DFT results

- amorphous N57.14Si42.86, substitutional C on the N site: hybrid DFT (HSE06) (remark: this method failed its lab check in oxides; a learned potential made the glass) SD of the (+1/0) level above EV over sites 0.95 eV, SD of the (0/-1) level above EV over sites 0.47 eV, SD of the (+1/-1) level above EV over sites 0.62 eV
- amorphous TiO2, S on O's site: hybrid DFT (HSE06) (remark: this method failed its lab check; a learned potential made the glass) SD of the (+2/+1) level above EV over sites 0.18 eV, SD of the (+1/0) level above EV over sites 0.35 eV, SD of the (0/-1) level above EV over sites 0.10 eV, SD of the (+2/0) level above EV over sites 0.13 eV
- amorphous Al2O3, interstitial Cl: hybrid DFT (HSE06) (remark: this method failed its lab check; a learned potential made the glass) SD of the (+1/0) level above EV over sites 0.50 eV, SD of the (0/-1) level above EV over sites 0.22 eV, SD of the (+1/-1) level above EV over sites 0.32 eV
- a-InGaZnO4, point defect Cl_i: hybrid DFT (HSE06) (remark: this method failed its lab check; a learned potential made the glass) SD of the (+1/0) level above EV over sites 0.30 eV, SD of the (0/-1) level above EV over sites 0.23 eV, SD of the (+1/-1) level above EV over sites 0.18 eV
- amorphous Al25Hf12.5O62.5 (at.%), substitutional Ti on the Hf site: hybrid DFT (HSE06) (remark: this method failed its lab check; a learned potential made the glass; the carrier often lies away from the defect) SD of the (+1/0) level above EV over sites 0.36 eV